Calculated properties

We ran r²SCAN on a neutral O vacancy (site 2 of 3) in B-Ta2O5 [C2/c] (28-atom cell) and found that its net spin moment of the cell is 0.000 μB and its largest spin moment on one atom is 0.000 μB.
When a 2D slab of Mo₃TeSe₅ is calculated with HSE06@PBE (remark: doubtful), the ionization potential is 5.45 eV.